Computed values

crystal	symmetry	system	theory	remark	surface energy per unit area [J/m2]
In4P4SZn	#160	(11-20) surface plane, 4.1 Å thick film	PET-OMAD-S (machine-learned potential)	-	0.5
Li3Ba2TaN4	C2/c	(001) surface, 4.8 Å film	HSE06	-	0.8
Fe3Ni	#166	(0001) surface plane, 4.8 Å thick film	r2SCAN+rVV10	-	3.0
Al6CoCu3	#156	(11-20) surface plane, 8.1 Å thick film	HISS	doubtful: it includes the strain energy of another functional's geometry	1.5
RuRhPtAl3	Amm2	(010) surface, 4.2 Å film	PET-OMAD-S (machine-learned potential)	-	2.1
beta-NOTa	-	(110) surface plane, 10.5 Å thick film	PET-OMat-S (machine-learned potential)	-	1.6
CNNb2Ta2	#156	(11-20) surface plane, 9.3 Å thick film	PET-MAD-S 1.6 (machine-learned potential)	-	3.2
BNi2Rh4Ti2	#139	(101) surface plane, 13.2 Å thick film	HSE06	doubtful: it includes the strain energy of another functional's geometry	2.4
BaGePRh2	#107	(100) surface plane, 6.0 Å thick film	PBEsol	-	1.4
AlCsTe2	#140	(100) surface plane, 13.4 Å thick film	PET-OMAD-S (machine-learned potential)	-	0.2
HfPd4Zn5	#123	(110) surface plane, 8.7 Å thick film	HISS	doubtful: it includes the strain energy of another functional's geometry	1.4
Hf2N5TiZr2	#107	(110) surface plane, 4.5 Å thick film	PET-OMat-S (machine-learned potential)	-	1.2
Cd2S3TeZn2	#160	(11-20) surface plane, 10.1 Å thick film	GAM	doubtful: it includes the strain energy of another functional's geometry	0.1
VAgAl2	P4/mmm	(110) surface, 7.8 Å film	r2SCAN+D3(BJ)-ATM	-	1.8
tetragonal rutile O2V	-	(100) surface plane, 9.1 Å thick film	PET-OMat-S (machine-learned potential)	-	1.0
Mo3Nb2W2	#12	(001) surface plane, 7.0 Å thick film	PBEsol	-	3.7
C2Ge3Si3Sn2	#119	(100) surface plane, 5.6 Å thick film	HSE06	doubtful: it includes the strain energy of another functional's geometry	1.2
C2Nb4SnZn	#187	(11-20) surface plane, 4.8 Å thick film	PET-MAD-S 1.6 (machine-learned potential)	-	2.3
Hf5Ru6Ta	#71	(001) surface plane, 20.3 Å thick film	PET-MAD-S 1.6 (machine-learned potential)	-	2.3
CaZnSn	F-43m	(110) surface, 11.7 Å film	PET-MAD-S 1.6 (machine-learned potential)	-	0.9
Al3Co2Mn	#123	(110) surface plane, 8.0 Å thick film	PET-OMat-S (machine-learned potential)	-	2.0
Ir2PdSn4	#166	(10-11) surface plane, 10.8 Å thick film	HSE06	doubtful: it includes the strain energy of another functional's geometry	1.0
Mg4NiCu2	R-3m	(0001) surface, 21.0 Å film	PBEsol	-	0.9
ordered Sn0.5Ge0.5O2	#12	(001) surface plane, 7.4 Å thick film	r2SCAN+D3(BJ)	-	0.7
LiO3Ru	#11	(001) surface plane, 14.2 Å thick film	PBEsol	-	0.9
Au2Mg3Zr	#26	(110) surface plane, 4.0 Å thick film	HSE06	doubtful: it includes the strain energy of another functional's geometry	1.2
beta-Cr2N	#162	(10-10) surface plane, 8.2 Å thick film	MACE-MPA-0 (machine-learned potential)	-	2.6
MgSc6Ir5	Immm	(001) surface, 13.7 Å film	PBEsol	-	1.9
CHfN2Nb3	#44	(010) surface plane, 11.1 Å thick film	MACE-MPA-0 (machine-learned potential)	-	1.6
Cd2Mg2S3Se	#8	(010) surface plane, 6.2 Å thick film	LDA	doubtful: it includes the strain energy of another functional's geometry	0.6
1T-PdSe2	#164	(11-20) surface plane, 7.5 Å thick film	PET-OMat-S (machine-learned potential)	-	0.6
Ba2CaO6Se	#225	(110) surface plane, 5.8 Å thick film	r²SCAN	-	1.3